## COS on 1 ML H-capped Si(111) (one H atop each top Si), non-dissociative adsorption, θ = 0.87 nm⁻²
HSE06-D3//r2SCAN+rVV10 results
remark: not checked against measurements
adsorption energy E_ads (negative = exothermic): -0.23 eV

## amorphous InGaZnO4 with an amorphous SiO2 overlayer, O atom (bonded to 1 Si at 1.69 Å, 1 Ga at 1.87 Å and 1 In at 2.33 Å; 3.0 Å from the defect's centre; 0.1 Å into the amorphous InGaZnO4 from the interface) at an O vacancy with added S (charge 0; 1.5 Å into the amorphous InGaZnO4 from the interface) in a stack
r2SCAN ΔSCF on HSE06 geometries results
remark: atoms' shifts narrowly missed their lab check; one small model of the interface
ΔEB(O 1s) referenced to the average line position inside the a-InGaZnO4 layer without the defect: 1.17 eV

## the gas-phase dissociation Ru(acac)2(cod)⁻ → Ru(acac)2⁻ + cod, acac: acetylacetonato, cod: 1,5-cyclooctadiene
ωB97M-V//ωB97X-D3(BJ) results
remark: not checked against measurements
energy change on dissociation at 0 K: 2.06 eV

## SiO2/Si0.75Ge0.25(001) system with the in-plane lattice parameter fixed to that of Si, O atom (bonded to 2 Si at 1.62 to 1.71 Å with an angle of 167°; 3.8 Å from the defect's centre; 0.1 Å into the amorphous SiO2 from the interface) at a Si vacancy (charge -1; spin moment 1 μB; 3.4 Å into the Si0.75Ge0.25 from the interface) in a stack
PBEsol ΔSCF on HSE06 geometries results
remark: atoms' shifts narrowly missed their lab check; one small model of the interface; the alloy is an ordered stand-in; the mean of any spin-split line; atoms move off their sites; a bond of the stack has broken; the defect has rebonded away from its first site
ΔEB(O 1s) referenced to the average line position inside the a-SiO2 layer without the defect: -1.73 eV

## gaseous ScCp2Br, name: bromobis(cyclopentadienyl)scandium
ωB97X-D3(BJ) results
length of the shortest bond between central Sc and ligand C: 2.434 Å
longest Sc–C distance from the central atom to a ligand: 2.455 Å
d(Sc–Br): 2.522 Å
minimum Br–Sc–Cp angle: 112 °
maximum Br–Sc–Cp angle: 113 °
angle subtended at Sc by the centres of the cyclopentadienyl rings: 136 °

## otherwise uncovered (110) surface of GaSb, reaction Ga(C2H5)2* → GaC2H5* + H* + C2H4(g) (β-hydride elimination; the group's β H atom goes to a surface Ga atom that is three or more bonds from its site) at two bonded surface atoms (Ga-H and Sb-Ga(C2H5)2), in-plane supercell area 1.58 nm²
transition-state theory on RPBE//r2SCAN+rVV10 results
remark: not checked against measurements
log10 of k in 1/s for the activated step at a temperature of 400 °C: 3.0
log10 of k in 1/s for the activated step at a temperature of 550 °C: 4.8
log10 of k in 1/s for the activated step at a temperature of 700 °C: 6.1

## the reaction CH2CHCC* → CHCHCC* + H* on Si/Ti-terminated Ti5Si3(0001)
rev-vdW-DF2 results
remark: not checked against measurements; the program warned about an electronic state
surface reaction energy ΔE, each adsorbate in its own cell: -0.78 eV

## *N2O → *NO + *N on (CH3)3CN*-precovered Mo(110), 2.9 (CH3)3CN* nm⁻², slab cell with a surface area of 1.75 nm²
r2SCAN+rVV10//rev-vdW-DF2 results
remark: not checked against measurements; an adsorbed state may be short-lived; it may split as it lands
surface reaction energy ΔE, each adsorbate in its own cell: -2.82 eV

## interstitial H in amorphous In-Si oxide (In:Si = 5:1), charge -1, as a hydroxyl whose O is bonded to In at 2.22 Å, In at 2.23 Å, In at 2.23 Å, with the next O 1.61 Å from H
r2SCAN results
remark: a learned potential made the glass; this method's wavenumbers just missed their lab check
harmonic O-H stretching frequency: 2846 cm^-1
oxygen–hydrogen bond length: 1.007 Å
QTAIM charge of H: 0.61 e

## O vacancy with one H inside, in amorphous InTaO (cation ratio In:Ta = 5:1), site mean, EF set to the CBM, μ values = ½E(O2) and ½E(H2)
HISS results
remark: a learned potential made the glass; not checked against measurements; single trapped electrons weren't searched, and may be lower in hybrids
E_f (q = +1): 3.86 eV

## HNMe2 adsorbed on α-cristobalite SiO2(101) with 4.9 Si-H per nm², non-dissociative adsorption, θ = 0.61 nm⁻²
ωB97M-V//r2SCAN+rVV10 results
remark: not checked against measurements
adsorption energy E_ads (negative = exothermic): -0.44 eV

## ordered In0.25Al0.75P (P-43m), Ca dopant on an In site (Ca_In), ordered alloy, chemical potentials referenced to the elemental phases
HSE06 results
remark: a lower state may be missing; not checked against measurements
formation energy with the Fermi level at midgap: 0.19 eV
most stable charge state with the Fermi level at midgap: -1 e
formation energy E_f of the defect with charge +1 for a Fermi level at the top of the valence band: 0.96 eV
formation energy E_f of the defect with charge -1 for a Fermi level at the top of the valence band: 1.39 eV

## amorphous In-Ga oxide (In:Ga = 1:2), Ga atom (bonded to 5 O; 2.83 Å from the defect) at an O vacancy (charge 0; the missing O was bonded to 1 In and 2 Ga; nearest metals Ga at 1.2 Å, In at 2.2 Å, Ga at 2.6 Å, Ga at 2.8 Å and Ga at 3.5 Å)
r2SCAN results
remark: such values missed their lab check; a learned potential made the glass; the sign means little, as η is near 1
C_Q(⁷¹Ga): -12.3 MHz
quadrupole asymmetry parameter η: 0.93

## SiH3CH3* ⟶ CH3* + SiH3* on Ni/Si-terminated NiSi(111) with a Cp areal density of 1.9 per nm², slab cell with a surface area of 1.54 nm²
harmonic transition-state theory on RPBE//rev-vdW-DF2 results
remark: an adsorbed state may be short-lived; only an estimate, as no saddle converged
log10 of the forward rate constant in s⁻¹ at 200 °C: -3.1
log10 of the forward rate constant in s⁻¹ at 300 °C: -0.7
log10 of the forward rate constant in s⁻¹ at 400 °C: 0.9

## H_O (one H on an O site) in amorphous In-Ga-Sn oxide with In:Ga:Sn = 1:1:1, sample size 6 (sites that can act as electron traps), Fermi level at EC
HISS results
remark: a learned potential made the glass; not checked against measurements
percentage of sites favoring the +1 charge state energetically: 83 %
percentage of sites favoring the -1 charge state energetically: 17 %

## Mg-doped m-Hf0.5Zr0.5O2 (space group P21/c), 3.12 cat.% Mg, with 1.56% compensating and 1.56% uncompensated vacancies on the O sites, stress-free, Zr16Hf15MgO62 SQS supercell, one configuration
r2SCAN+rVV10 results
mean Mg charge state from Bader partitioning, positive for electron loss: 1.77 e
mean Hf charge state from Bader partitioning, positive for electron loss: 2.70 e
mean Zr charge state from Bader partitioning, positive for electron loss: 2.62 e
mean O charge state from Bader partitioning, positive for electron loss: -1.36 e